Relaxed structures from a DFT study of these cases:
- an N vacancy with added Cl near the interface of Si2N2O on Si(001)
- an N vacancy near the interface of Si2N2O on Si(001)

They can include metastable forms and reference structures, such as a clean host or a free molecule. Learned potentials proposed many of the starting structures, and made any amorphous part.

A periodic cell (ClH8N49O25Si161), relaxed in r2SCAN:
244
Lattice="11.5491 0 0 0 11.5491 0 -0.0578 0.2343 28.0609" pbc="T T T"
O 7.383 7.474 0.106
N 11.322 0.228 0.183
N 3.507 3.336 0.369
Si 9.499 3.902 0.72
Si 6.547 11.479 0.693
Si 1.379 0.339 0.904
Si 5.111 3.7 0.919
Si 5.917 7.626 0.867
Si 1.378 7.784 0.902
Si 9.702 0.093 1
Si 10.489 7.808 0.986
Si 2.08 4.026 1.147
Si 1.903 9.816 2.04
Si 5.822 1.812 2.108
Si 9.633 5.867 2.07
Si 5.973 9.637 2.104
Si 5.599 5.707 2.182
Si 9.526 2.06 2.257
Si 9.761 9.666 2.254
Si 1.673 2.092 2.418
Si 1.93 5.99 2.357
Si 7.655 5.81 3.44
Si 3.902 9.757 3.37
Si 3.81 1.917 3.482
Si 7.626 1.988 3.596
Si 11.481 5.776 3.588
Si 7.793 9.613 3.572
Si 0.098 9.749 3.612
Si 11.36 2.044 3.745
Si 3.833 5.928 3.679
Si 3.829 0.042 4.876
Si 3.833 3.882 4.861
Si 7.673 3.938 4.894
Si 7.684 7.698 4.906
Si 11.537 7.765 4.904
Si 3.864 7.896 4.899
Si 7.698 11.576 4.909
Si 11.511 0.073 5.007
Si 11.475 3.952 5.044
Si 5.753 0.054 6.247
Si 5.741 3.938 6.241
Si 1.925 0.068 6.286
Si 1.927 3.897 6.263
Si 9.541 3.938 6.334
Si 9.609 7.747 6.28
Si 1.924 7.784 6.257
Si 5.761 7.801 6.279
Si 9.578 11.589 6.328
Si 1.916 1.995 7.637
Si 5.754 2.004 7.593
Si 1.934 5.832 7.6
Si 5.722 5.849 7.617
Si 1.893 9.693 7.643
Si 5.751 9.713 7.648
Si 9.576 1.99 7.653
Si 9.586 5.849 7.676
Si 9.575 9.665 7.672
Si 3.84 2.019 8.976
Si 7.648 1.993 8.994
Si 11.523 1.996 8.981
Si 0.006 5.807 8.971
Si 3.815 5.821 9.001
Si 7.639 5.855 8.994
Si 3.82 9.707 9.009
Si 7.648 9.7 9.028
Si 11.526 9.683 9.009
Si 3.823 0.121 10.347
Si 11.52 0.087 10.345
Si 7.649 3.92 10.345
Si -0.002 7.721 10.325
Si 3.815 7.752 10.329
Si 7.64 0.087 10.374
Si -0.016 3.901 10.373
Si 3.806 3.904 10.392
Si 7.629 7.763 10.36
Si 9.602 7.733 11.638
Si 5.716 0.109 11.745
Si 1.9 0.163 11.705
Si 5.745 3.889 11.728
Si 9.577 3.906 11.699
Si 1.912 7.75 11.7
Si 5.702 7.73 11.717
Si 9.587 11.634 11.687
Si 1.881 3.885 11.79
Si 1.901 9.743 12.944
Si 9.552 5.845 13.035
Si 5.652 9.681 13.009
Si 9.619 9.66 12.955
Si 9.591 1.99 13.073
Si 1.918 5.847 13.108
Si 5.739 5.792 13.088
Si 1.868 1.991 13.242
Si 5.734 2.023 13.167
Si 7.646 9.57 14.2
Si 0.013 9.838 14.287
Si 11.474 5.928 14.372
Si 3.721 9.712 14.39
Si 7.714 1.955 14.486
Si 3.854 5.712 14.501
Si 7.657 5.774 14.453
Si 3.839 1.99 14.608
Si 11.409 2.021 14.572
Si 11.443 7.969 15.614
Si 7.644 11.398 15.595
Si 3.771 7.73 15.672
Si 7.552 7.761 15.699
Si 11.485 4.082 15.799
Si 7.785 3.893 15.893
Si 3.8 11.538 15.896
Si 11.425 11.562 15.887
Si 3.765 3.889 16.085
Si 1.823 0.93 16.869
Si 1.761 7.367 16.866
Si 9.499 8.235 16.878
Si 5.822 10.717 16.897
Si 5.617 8.186 17.053
Si 5.867 3.652 17.229
Si 9.368 11.157 17.154
Si 1.716 4.38 17.299
Si 9.71 4.429 17.303
O 9.313 1.024 18.033
N 1.57 6.05 17.969
Cl 2.264 9.369 18.021
N 9.095 9.611 18.029
N 6.095 2.188 18.283
H 10.008 3.379 18.297
Si 9.781 6.62 18.435
O 5.322 7.293 18.424
O 1.3 3.425 18.582
N 6.271 4.699 18.615
Si 6.183 0.5 18.746
N 1.629 0.613 18.765
N 8.277 7.171 19.095
Si 5.447 5.988 19.407
Si 8.858 1.493 19.509
Si 6.615 3.287 19.522
N 11.088 7.2 19.536
Si 8.312 8.866 19.469
Si 1.303 10.604 19.486
Si 1.616 2.235 19.602
Si 1.106 6.506 19.656
N 4.888 11.253 19.687
Si 3.427 0.461 19.866
N 7.527 0.48 19.892
N 3.327 2.142 19.898
N 4.032 5.181 19.941
H 7.904 6.679 19.902
O 6.827 9.398 19.929
N 8.213 3.035 20.006
O -0.006 9.867 19.954
N 2.354 7.455 20.369
O 10.143 1.228 20.472
Si 4.071 3.554 20.641
Si 10.899 8.494 20.659
N 2.456 10.837 20.678
O 5.649 3.159 20.836
N 1.161 5.247 20.777
O 6.242 6.465 20.813
Si 5.551 9.988 20.805
N 9.272 8.833 20.913
N 0.812 2.457 21.112
Si 2.846 5.697 21.135
N 4.744 8.599 21.473
Si 7.521 0.335 21.608
Si 10.811 2.104 21.683
Si 8.398 3.278 21.723
O 10.007 3.526 21.846
Si 1.348 3.948 21.845
N 3.03 3.994 21.845
Si 3.077 8.072 21.793
N 6.067 11.123 22.025
Si 5.914 7.432 22.11
O 0.027 8.292 22.125
H 7.627 4.427 22.172
N 8.748 10.982 22.347
Si 2.422 10.793 22.359
N 8.042 1.766 22.515
Si 8.719 9.293 22.47
N 3.029 6.565 22.61
N 7.204 8.462 22.714
O 3.65 11.708 22.765
N 2.587 9.246 22.948
O 1.058 11.408 22.911
Si 5.175 0.305 23.262
N 10.739 1.431 23.28
Si 9.134 0.71 23.446
N 5.197 2.014 23.407
H 6.065 2.532 23.43
N 0.824 4.264 23.498
N 5.399 6.378 23.474
H 6.831 8.793 23.607
Si 11.147 8.084 23.703
Si 0.813 1.091 23.936
O 7.963 6.072 23.858
N 10.567 6.507 23.9
N 9.768 9.122 23.903
N 2.219 2.105 23.973
Si 3.788 5.939 24.006
Si 3.899 2.583 24.32
N 3.532 4.277 24.455
Si 11.343 5.125 24.464
Si 6.546 5.955 24.613
Si 2.247 9.329 24.621
Si 1.924 3.656 24.677
Si 9.236 5.964 24.802
N 0.921 8.207 24.819
N 5.431 11.332 24.854
N 8.516 11.548 24.921
N 9.887 4.372 25.023
H 1.874 10.678 24.951
O 6.58 4.449 25.215
H 5.226 10.388 25.157
Si 9.224 10.02 25.278
O 0.594 0.707 25.496
N 3.229 6.723 25.461
O 3.533 9.241 25.681
O 6.455 7.084 25.793
N 0.632 5.582 25.936
Si 1.532 6.99 25.892
N 4.13 2.052 25.99
Si 5.421 0.956 26.102
O 8.089 9.178 26.097
N 6.863 1.94 26.162
O 8.951 6.696 26.227
N 9.792 1.735 26.319
N 1.643 3.263 26.343
O 10.425 10.486 26.283
Si 8.259 0.969 26.383
Si 9.765 3.436 26.444
Si 10.978 0.475 26.56
Si 6.882 3.613 26.599
Si 7.722 7.694 26.606
Si 3.586 7.921 26.65
Si 2.944 2.439 27.157
Si 0.795 4.432 27.272
N 8.373 3.881 27.366
N 2.009 7.723 27.388
O 5.444 11.641 27.489
O 5.78 4.23 27.568
H 10.027 8.193 27.637
N 10.793 3.96 27.705
O 4.742 8.025 27.738
O 2.398 1.023 27.799
N 8.146 0.279 28.017

A periodic cell (ClH8N49O25Si161, charge +1, net moment 1 μB), relaxed in r2SCAN:
244
Lattice="11.5491 0 0 0 11.5491 0 -0.0578 0.2343 28.0609" pbc="T T T"
O 7.401 7.463 0.113
N 11.315 0.232 0.186
N 3.499 3.362 0.367
Si 9.495 3.889 0.7
Si 6.539 11.459 0.675
Si 1.376 0.35 0.905
Si 5.111 3.704 0.91
Si 5.933 7.618 0.874
Si 1.377 7.792 0.893
Si 9.695 0.089 1.004
Si 10.487 7.809 0.98
Si 2.066 4.041 1.143
Si 1.898 9.823 2.035
Si 5.803 1.803 2.089
Si 9.627 5.862 2.053
Si 5.97 9.632 2.104
Si 5.601 5.703 2.182
Si 9.514 2.06 2.251
Si 9.757 9.663 2.254
Si 1.66 2.104 2.415
Si 1.92 6.002 2.353
Si 7.655 5.809 3.434
Si 3.895 9.76 3.366
Si 3.797 1.92 3.475
Si 7.608 1.987 3.582
Si 11.47 5.783 3.582
Si 7.788 9.616 3.572
Si 0.093 9.755 3.611
Si 11.346 2.052 3.742
Si 3.827 5.931 3.671
Si 3.817 0.047 4.872
Si 3.82 3.887 4.854
Si 7.66 3.937 4.885
Si 7.675 7.699 4.901
Si 11.524 7.771 4.902
Si 3.854 7.899 4.894
Si 7.688 11.582 4.903
Si 11.499 0.081 5.004
Si 11.461 3.961 5.041
Si 5.742 0.062 6.242
Si 5.729 3.945 6.232
Si 1.913 0.075 6.283
Si 1.914 3.904 6.259
Si 9.525 3.945 6.33
Si 1.913 7.789 6.254
Si 5.752 7.808 6.274
Si 9.595 7.756 6.279
Si 9.565 11.598 6.325
Si 1.903 2.003 7.634
Si 5.742 2.014 7.586
Si 1.918 5.839 7.599
Si 5.707 5.855 7.61
Si 1.881 9.7 7.64
Si 5.74 9.721 7.644
Si 9.562 1.998 7.65
Si 9.565 5.857 7.676
Si 9.558 9.675 7.671
Si 3.829 2.03 8.971
Si 7.632 2.006 8.991
Si 11.508 2.007 8.977
Si -0.013 5.817 8.969
Si 3.803 5.83 8.996
Si 7.616 5.866 8.995
Si 3.809 9.716 9.005
Si 7.633 9.716 9.032
Si 11.51 9.691 9.005
Si 3.815 0.133 10.341
Si 11.504 0.097 10.34
Si 7.629 3.931 10.346
Si 11.524 7.732 10.324
Si 3.803 7.76 10.325
Si 7.623 0.107 10.377
Si 3.793 3.914 10.387
Si 11.513 3.911 10.371
Si 7.604 7.776 10.362
Si 9.576 7.736 11.638
Si 9.574 0.1 11.687
Si 1.888 0.174 11.69
Si 5.725 3.903 11.735
Si 9.556 3.922 11.701
Si 1.898 7.758 11.689
Si 5.68 7.752 11.728
Si 5.698 0.128 11.754
Si 1.866 3.902 11.779
Si 9.571 9.667 12.944
Si 1.891 9.755 12.927
Si 9.536 5.854 13.049
Si 5.625 9.707 13.027
Si 9.564 2.007 13.076
Si 5.735 5.809 13.091
Si 1.903 5.86 13.101
Si 1.856 2.004 13.222
Si 5.722 2.041 13.184
Si 7.615 9.584 14.223
Si -0.017 9.819 14.232
Si 11.469 5.938 14.377
Si 3.683 9.748 14.408
Si 7.699 1.96 14.509
Si 11.403 2.059 14.548
Si 3.843 5.75 14.485
Si 7.644 5.779 14.473
Si 3.81 2.026 14.608
Si 11.438 7.985 15.611
Si 7.572 11.406 15.629
Si 3.769 7.759 15.676
Si 7.542 7.768 15.715
Si 11.51 4.102 15.822
Si 11.288 11.553 15.787
Si 7.8 3.894 15.915
Si 3.767 11.594 15.922
Si 3.804 3.942 16.073
Si 1.647 0.68 16.898
Si 1.767 7.415 16.866
Si 9.5 8.227 16.88
Si 5.758 10.719 16.956
Si 5.609 8.188 17.073
Si 5.888 3.632 17.248
Si 9.309 11.154 17.166
Si 1.77 4.424 17.307
Si 9.736 4.419 17.326
O 9.307 1.017 18.043
N 1.606 6.083 17.961
Cl 2.264 9.426 18.034
N 9.104 9.598 18.034
N 6.094 2.165 18.309
H 10.042 3.37 18.322
Si 9.822 6.611 18.437
O 5.335 7.281 18.437
N 1.205 0.697 18.646
O 1.481 3.399 18.553
N 6.283 4.68 18.629
Si 6.159 0.479 18.812
N 8.315 7.143 19.1
Si 5.461 5.972 19.413
Si 1.221 10.727 19.417
Si 8.863 1.486 19.523
Si 6.614 3.27 19.543
N 11.13 7.217 19.523
Si 8.359 8.834 19.479
Si 1.618 2.149 19.562
Si 1.145 6.527 19.654
N 4.948 11.212 19.833
N 7.54 0.468 19.919
N 4.035 5.17 19.931
H 7.944 6.644 19.905
O 6.882 9.363 19.941
O -0.003 9.88 19.94
N 3.322 2.042 19.956
N 8.211 3.024 20.029
N 2.398 7.466 20.373
Si 3.674 0.487 20.501
O 10.135 1.219 20.497
Si 4.045 3.536 20.615
N 2.346 10.948 20.62
Si 10.944 8.506 20.652
O 5.621 3.126 20.837
N 1.177 5.263 20.768
O 6.266 6.429 20.82
N 9.312 8.804 20.922
Si 5.652 9.935 20.862
N 0.813 2.458 21.077
Si 2.863 5.694 21.145
N 4.802 8.569 21.497
Si 7.584 0.315 21.631
Si 10.828 2.101 21.685
Si 8.412 3.263 21.745
Si 1.35 3.942 21.813
N 3.032 3.992 21.837
Si 3.134 8.07 21.793
O 10.019 3.52 21.859
Si 5.96 7.392 22.125
O 0.084 8.322 22.121
N 6.156 11.074 22.108
H 7.623 4.398 22.199
O 3.721 0.261 22.3
Si 2.357 10.783 22.286
N 8.824 10.967 22.346
N 8.066 1.748 22.541
Si 8.767 9.276 22.475
N 3.047 6.574 22.621
N 7.244 8.448 22.707
N 2.692 9.308 22.942
O 1.097 11.399 22.992
Si 5.199 0.333 23.217
N 10.771 1.427 23.289
N 5.2 2.024 23.398
H 6.067 2.544 23.38
Si 9.168 0.695 23.466
N 0.836 4.237 23.48
N 5.425 6.36 23.483
H 6.86 8.79 23.591
Si 11.184 8.078 23.692
O 7.98 6.058 23.863
N 10.593 6.502 23.879
N 9.801 9.104 23.911
Si 0.831 1.111 23.976
N 2.265 2.08 23.975
Si 3.811 5.941 24.014
Si 3.929 2.604 24.349
N 3.545 4.28 24.442
Si 11.36 5.113 24.444
Si 6.567 5.923 24.623
Si 2.29 9.344 24.626
Si 1.941 3.651 24.66
Si 9.263 5.963 24.794
N 0.977 8.205 24.783
N 5.19 11.346 24.805
N 8.499 11.513 24.915
N 9.904 4.366 25.004
H 1.921 10.683 24.997
H 5.038 10.388 25.1
O 6.58 4.405 25.192
Si 9.235 9.995 25.282
O 0.614 0.716 25.526
N 3.253 6.703 25.474
O 3.576 9.211 25.67
O 6.476 7.034 25.815
N 0.641 5.587 25.916
Si 1.554 6.987 25.882
N 4.147 2.089 26.015
Si 5.386 0.941 26.096
N 6.848 1.898 26.137
O 8.096 9.152 26.089
O 8.982 6.687 26.224
N 9.785 1.717 26.288
N 1.647 3.271 26.325
O 10.437 10.482 26.273
Si 8.253 0.944 26.377
Si 9.766 3.421 26.42
Si 10.977 0.471 26.568
Si 6.875 3.577 26.584
Si 7.741 7.668 26.615
Si 3.605 7.902 26.66
Si 2.94 2.462 27.166
N 8.37 3.852 27.34
Si 0.79 4.436 27.257
N 2.018 7.728 27.378
O 5.457 11.58 27.445
O 5.783 4.208 27.554
H 10.026 8.21 27.632
N 10.79 3.947 27.682
O 4.759 8.016 27.743
O 2.4 1.041 27.8
N 8.143 0.269 28.012

A periodic cell (ClH8N49O25Si161, charge +2), relaxed in r2SCAN:
244
Lattice="11.5491 0 0 0 11.5491 0 -0.0578 0.2343 28.0609" pbc="T T T"
O 7.359 7.473 0.11
N 11.319 0.233 0.185
N 3.499 3.333 0.376
Si 9.485 3.913 0.729
Si 6.537 11.48 0.687
Si 1.377 0.331 0.908
Si 5.102 3.704 0.925
Si 5.897 7.631 0.878
Si 1.358 7.773 0.919
Si 9.694 0.097 1
Si 10.473 7.808 0.99
Si 2.075 4.024 1.161
Si 1.897 9.809 2.043
Si 5.815 1.812 2.104
Si 9.619 5.873 2.079
Si 5.963 9.642 2.105
Si 5.586 5.709 2.189
Si 9.521 2.064 2.255
Si 9.753 9.67 2.253
Si 1.668 2.085 2.422
Si 1.921 5.986 2.372
Si 7.643 5.814 3.443
Si 3.897 9.757 3.373
Si 3.808 1.917 3.482
Si 7.621 1.989 3.591
Si 11.47 5.775 3.595
Si 7.786 9.616 3.569
Si 0.091 9.746 3.612
Si 11.353 2.043 3.745
Si 3.827 5.93 3.69
Si 3.829 0.043 4.876
Si 3.833 3.881 4.863
Si 7.67 3.939 4.89
Si 7.681 7.702 4.906
Si 11.532 7.766 4.907
Si 3.866 7.899 4.906
Si 7.697 11.579 4.903
Si 11.509 0.072 5.004
Si 11.472 3.949 5.045
Si 5.756 0.057 6.243
Si 5.743 3.939 6.24
Si 1.925 0.069 6.281
Si 1.927 3.895 6.26
Si 9.537 3.937 6.329
Si 1.923 7.786 6.257
Si 5.767 7.804 6.285
Si 9.604 7.75 6.281
Si 9.577 11.59 6.321
Si 1.921 1.994 7.633
Si 5.762 2.005 7.589
Si 9.58 1.988 7.644
Si 1.938 5.83 7.594
Si 5.735 5.848 7.619
Si 1.897 9.696 7.639
Si 5.762 9.721 7.648
Si 9.586 5.847 7.671
Si 9.575 9.671 7.669
Si 3.848 2.02 8.967
Si 7.658 1.993 8.988
Si 11.526 1.996 8.97
Si 0.009 5.805 8.959
Si 3.823 5.822 8.991
Si 7.651 5.85 9.003
Si 3.829 9.712 8.999
Si 7.657 9.714 9.035
Si 11.528 9.687 9
Si 3.839 0.123 10.338
Si 11.526 0.089 10.337
Si 0.001 7.722 10.305
Si 3.828 7.755 10.313
Si 7.658 0.104 10.387
Si -0.011 3.898 10.36
Si 3.821 3.905 10.379
Si 7.67 3.906 10.352
Si 7.644 7.77 10.355
Si 9.619 7.735 11.632
Si 5.723 0.115 11.749
Si 1.911 0.166 11.684
Si 5.756 3.88 11.723
Si 9.602 3.899 11.713
Si 5.714 7.725 11.701
Si 1.919 7.754 11.669
Si 9.612 11.644 11.703
Si 1.891 3.898 11.763
Si 1.91 9.745 12.915
Si 9.558 5.849 13.029
Si 5.687 9.674 12.991
Si 9.631 9.66 12.956
Si 9.623 1.989 13.114
Si 5.774 5.787 13.066
Si 1.925 5.858 13.075
Si 1.889 2.003 13.206
Si 5.759 2.024 13.183
Si 7.664 9.541 14.204
Si 11.489 5.96 14.345
Si 3.738 9.693 14.339
Si 0.038 9.843 14.275
Si 3.873 5.724 14.436
Si 7.732 1.942 14.508
Si 7.674 5.76 14.458
Si 3.829 2.036 14.595
Si 11.485 2.079 14.589
Si 3.817 7.716 15.629
Si 11.439 7.982 15.618
Si 7.654 11.372 15.584
Si 7.575 7.738 15.715
Si -0.032 4.162 15.818
Si 3.895 11.539 15.815
Si 7.806 3.878 15.897
Si 11.366 11.579 15.88
Si 3.818 3.962 16.068
Si 1.798 7.364 16.792
Si 9.512 8.211 16.915
Si 5.852 10.695 16.913
Si 1.856 0.215 17.015
Si 5.631 8.153 17.063
Si 5.894 3.66 17.236
Si 9.336 11.131 17.187
Si 9.717 4.399 17.311
Si 1.776 4.479 17.3
Cl 2.284 9.431 17.884
O 9.287 1.01 18.022
N 1.663 6.136 18.017
N 9.086 9.589 18.052
N 6.078 2.191 18.279
H 10.074 3.342 18.279
O 5.289 7.263 18.436
O 1.415 3.454 18.52
Si 9.748 6.558 18.451
N 1.919 0.736 18.622
N 6.295 4.694 18.628
Si 6.156 0.499 18.751
N 8.251 7.148 19.091
Si 5.497 5.978 19.439
Si 8.855 1.471 19.509
Si 1.705 2.243 19.53
Si 6.645 3.269 19.516
Si 8.282 8.844 19.485
N 11.019 7.015 19.627
N 4.842 11.213 19.627
Si 3.327 0.382 19.738
Si 1.103 6.506 19.688
N 7.503 0.48 19.887
H 7.902 6.668 19.917
O 6.8 9.39 19.922
Si 1.618 9.461 19.93
O 0.034 9.61 19.947
N 3.368 2.076 20.005
N 8.244 3.027 19.979
N 4.106 5.145 20.028
N 2.102 7.9 20.374
O 10.141 1.19 20.455
Si 4.133 3.429 20.711
Si 10.806 8.352 20.72
N 2.466 10.709 20.652
N 1.343 5.302 20.811
O 6.276 6.485 20.833
Si 5.521 10.012 20.782
O 5.721 3.126 20.859
N 9.208 8.778 20.946
N 0.808 2.493 21.013
Si 3.002 5.474 21.282
N 4.729 8.588 21.449
Si 7.503 0.341 21.608
Si 10.827 2.082 21.637
Si 8.422 3.278 21.706
O 10.034 3.514 21.805
Si 1.348 3.905 21.856
N 3.066 3.886 21.915
Si 3.102 8.121 21.871
N 6.033 11.144 22.002
H 7.673 4.447 22.139
Si 5.919 7.443 22.13
O -0.03 8.215 22.172
N 8.73 10.983 22.339
Si 2.43 10.822 22.353
N 8.041 1.773 22.498
Si 8.686 9.301 22.502
N 3.045 6.581 22.557
O 3.633 0.225 22.713
N 7.164 8.491 22.753
O 1.069 11.442 22.886
N 2.598 9.282 23.005
Si 5.152 0.349 23.242
N 10.742 1.434 23.247
Si 9.132 0.717 23.437
N 5.173 2.061 23.4
H 6.051 2.553 23.505
N 0.809 4.272 23.472
N 5.382 6.382 23.473
H 6.789 8.813 23.647
Si 11.099 8.078 23.755
Si 0.804 1.11 23.934
O 7.943 6.069 23.859
N 10.533 6.503 23.934
N 9.737 9.13 23.921
N 2.194 2.142 23.979
Si 3.782 5.973 24.034
Si 3.872 2.611 24.334
N 3.497 4.32 24.475
Si 11.313 5.112 24.451
Si 6.531 5.962 24.624
Si 1.889 3.693 24.718
Si 2.193 9.368 24.677
Si 9.204 5.947 24.822
N 0.885 8.217 24.844
N 5.401 11.361 24.826
N 8.506 11.563 24.914
N 9.868 4.359 25.022
H 1.781 10.708 24.967
H 5.246 10.406 25.122
O 6.556 4.457 25.221
Si 9.202 10.036 25.297
N 3.213 6.799 25.429
O 0.57 0.724 25.486
O 6.432 7.107 25.782
O 3.46 9.308 25.752
N 0.678 5.534 25.889
Si 1.514 6.988 25.894
N 4.118 2.069 25.99
Si 5.408 0.967 26.097
O 8.069 9.188 26.108
N 6.851 1.95 26.154
O 8.916 6.688 26.238
N 9.783 1.74 26.323
O 10.414 10.495 26.286
Si 8.247 0.981 26.386
N 1.625 3.239 26.367
Si 9.751 3.437 26.455
Si 10.969 0.484 26.567
Si 6.867 3.62 26.608
Si 7.698 7.702 26.615
Si 3.552 7.958 26.674
Si 2.936 2.429 27.174
Si 0.789 4.422 27.288
N 8.359 3.885 27.371
N 1.986 7.688 27.401
O 5.441 11.639 27.472
O 5.764 4.242 27.571
H 10.02 8.186 27.637
N 10.776 3.986 27.703
O 4.722 8.034 27.743
O 2.404 1.005 27.804
N 8.137 0.284 28.013

A periodic cell (ClH8N49O25Si161, charge +2), relaxed in r2SCAN:
244
Lattice="11.5491 0 0 0 11.5491 0 -0.0578 0.2343 28.0609" pbc="T T T"
O 7.399 7.457 0.114
N 11.315 0.236 0.191
N 3.498 3.364 0.365
Si 9.495 3.892 0.699
Si 6.539 11.462 0.68
Si 1.377 0.35 0.906
Si 5.109 3.704 0.91
Si 5.933 7.614 0.877
Si 1.376 7.789 0.895
Si 9.694 0.09 1.007
Si 10.487 7.808 0.978
Si 2.064 4.042 1.142
Si 1.899 9.821 2.034
Si 5.803 1.805 2.09
Si 9.627 5.863 2.053
Si 5.97 9.63 2.103
Si 5.601 5.7 2.185
Si 9.513 2.063 2.25
Si 9.757 9.662 2.253
Si 1.66 2.106 2.416
Si 1.92 6.001 2.355
Si 7.656 5.809 3.434
Si 3.897 9.758 3.366
Si 3.798 1.922 3.475
Si 7.609 1.989 3.581
Si 11.469 5.783 3.582
Si 7.789 9.615 3.571
Si 0.094 9.754 3.609
Si 11.346 2.053 3.741
Si 3.827 5.93 3.673
Si 3.819 0.047 4.87
Si 3.821 3.887 4.855
Si 7.662 3.938 4.885
Si 7.677 7.699 4.9
Si 11.525 7.771 4.902
Si 3.857 7.898 4.896
Si 7.689 11.582 4.899
Si 11.5 0.081 5.001
Si 11.461 3.961 5.041
Si 5.745 0.063 6.239
Si 5.731 3.945 6.23
Si 1.915 0.076 6.279
Si 1.915 3.905 6.257
Si 9.525 3.946 6.33
Si 1.914 7.789 6.253
Si 5.757 7.806 6.276
Si 9.596 7.756 6.279
Si 9.566 11.599 6.321
Si 1.905 2.003 7.63
Si 5.746 2.015 7.582
Si 9.563 1.999 7.647
Si 1.92 5.838 7.598
Si 5.714 5.851 7.612
Si 1.883 9.701 7.636
Si 5.745 9.723 7.641
Si 9.566 5.857 7.676
Si 9.559 9.678 7.667
Si 3.832 2.031 8.964
Si 7.635 2.008 8.989
Si 11.51 2.007 8.972
Si -0.011 5.816 8.967
Si 3.807 5.83 8.992
Si 7.621 5.86 9.003
Si 3.814 9.718 8.998
Si 7.637 9.719 9.031
Si 11.512 9.693 9
Si 3.821 0.135 10.332
Si 11.505 0.098 10.333
Si 11.524 7.734 10.317
Si 3.808 7.763 10.316
Si 7.627 0.113 10.377
Si 3.801 3.914 10.381
Si 7.64 3.922 10.359
Si 11.516 3.909 10.368
Si 7.604 7.779 10.359
Si 9.576 7.73 11.63
Si 9.58 0.099 11.686
Si 1.893 0.177 11.676
Si 5.727 3.905 11.738
Si 9.573 3.907 11.719
Si 1.901 7.761 11.676
Si 5.679 7.756 11.726
Si 5.699 0.135 11.752
Si 1.873 3.909 11.767
Si 9.558 9.662 12.932
Si 1.89 9.76 12.911
Si 9.532 5.853 13.046
Si 5.628 9.715 13.023
Si 9.585 1.985 13.105
Si 5.742 5.816 13.088
Si 1.908 5.866 13.087
Si 1.871 2.009 13.203
Si 5.738 2.043 13.189
Si 7.611 9.582 14.224
Si -0.023 9.809 14.204
Si 11.475 5.936 14.361
Si 3.674 9.758 14.397
Si 7.709 1.96 14.524
Si 3.844 5.769 14.473
Si 7.646 5.776 14.476
Si 3.811 2.067 14.597
Si 11.452 2.061 14.565
Si 11.406 7.986 15.596
Si 7.571 11.402 15.631
Si 3.767 7.777 15.677
Si 7.534 7.767 15.713
Si 11.513 4.114 15.82
Si 11.267 11.523 15.784
Si 7.81 3.896 15.922
Si 3.822 11.628 15.893
Si 3.825 3.974 16.07
Si 1.74 7.345 16.784
Si 9.483 8.219 16.889
Si 1.67 0.198 16.992
Si 5.767 10.717 16.975
Si 5.607 8.187 17.077
Si 9.29 11.141 17.187
Si 5.9 3.638 17.253
Si 1.781 4.425 17.286
Si 9.743 4.416 17.334
N 1.598 6.077 17.939
O 9.31 1.01 18.047
Cl 2.17 9.576 18.003
N 9.1 9.589 18.047
N 6.095 2.169 18.31
H 10.063 3.362 18.322
Si 9.822 6.607 18.442
O 5.335 7.282 18.436
O 1.498 3.358 18.49
N 1.199 0.682 18.642
N 6.294 4.684 18.632
Si 6.154 0.487 18.828
N 8.313 7.132 19.104
Si 5.469 5.975 19.416
Si 8.864 1.486 19.528
Si 1.626 2.154 19.545
Si 6.621 3.273 19.546
N 11.13 7.227 19.517
Si 8.352 8.82 19.497
Si 1.169 10.766 19.524
Si 1.149 6.545 19.642
N 4.941 11.215 19.842
N 7.539 0.469 19.922
N 3.324 2.039 19.947
N 4.038 5.17 19.916
H 7.948 6.631 19.91
O 6.877 9.367 19.937
N 8.217 3.025 20.029
O -0.042 9.892 19.994
N 2.392 7.509 20.339
Si 3.679 0.495 20.527
O 10.143 1.214 20.492
Si 4.047 3.536 20.608
N 1.189 5.269 20.74
Si 10.927 8.487 20.678
N 2.339 10.967 20.661
O 5.621 3.127 20.833
O 6.265 6.436 20.821
N 9.296 8.775 20.942
Si 5.654 9.938 20.872
N 0.81 2.466 21.049
Si 2.871 5.688 21.131
N 4.797 8.573 21.491
Si 7.589 0.315 21.637
Si 10.83 2.104 21.682
Si 8.416 3.265 21.748
O 10.024 3.524 21.849
Si 1.346 3.949 21.801
N 3.03 3.994 21.822
Si 3.128 8.08 21.783
Si 5.953 7.396 22.13
O 0.084 8.309 22.134
N 6.159 11.081 22.111
H 7.625 4.4 22.197
O 3.731 0.269 22.317
Si 2.37 10.791 22.33
N 8.831 10.966 22.344
N 8.075 1.749 22.54
Si 8.758 9.276 22.492
N 3.045 6.577 22.596
N 7.226 8.464 22.713
N 2.698 9.304 22.954
O 1.094 11.4 23.008
Si 5.215 0.344 23.231
N 10.776 1.433 23.285
N 5.203 2.035 23.399
H 6.071 2.556 23.412
Si 9.174 0.695 23.47
N 0.831 4.242 23.463
N 5.418 6.363 23.479
H 6.829 8.82 23.587
Si 11.178 8.078 23.707
O 7.972 6.062 23.857
N 10.585 6.502 23.877
N 9.796 9.104 23.92
Si 0.83 1.119 23.987
N 2.261 2.089 23.968
Si 3.803 5.948 24.004
Si 3.926 2.61 24.351
N 3.538 4.287 24.429
Si 11.352 5.111 24.436
Si 6.561 5.928 24.623
Si 2.29 9.34 24.641
Si 1.935 3.661 24.656
Si 9.254 5.962 24.792
N 0.97 8.209 24.793
N 5.197 11.35 24.813
N 8.498 11.515 24.914
N 9.898 4.364 24.997
H 1.93 10.687 24.996
H 5.045 10.392 25.108
O 6.576 4.409 25.191
Si 9.232 9.998 25.292
O 0.615 0.719 25.532
N 3.247 6.715 25.458
O 3.573 9.217 25.688
O 6.471 7.042 25.81
N 0.644 5.579 25.901
Si 1.551 6.984 25.882
N 4.144 2.094 26.013
Si 5.386 0.948 26.104
N 6.847 1.903 26.136
O 8.092 9.155 26.095
O 8.975 6.686 26.22
N 9.785 1.719 26.285
N 1.646 3.271 26.319
O 10.436 10.486 26.277
Si 8.252 0.949 26.38
Si 9.764 3.424 26.418
Si 10.976 0.475 26.574
Si 6.873 3.582 26.584
Si 7.737 7.669 26.615
Si 3.603 7.897 26.664
Si 2.937 2.464 27.166
N 8.369 3.856 27.338
Si 0.789 4.434 27.254
N 2.018 7.713 27.381
O 5.453 11.588 27.452
O 5.78 4.212 27.553
H 10.027 8.206 27.63
N 10.788 3.952 27.677
O 4.758 8.002 27.746
O 2.398 1.043 27.799
N 8.143 0.273 28.013
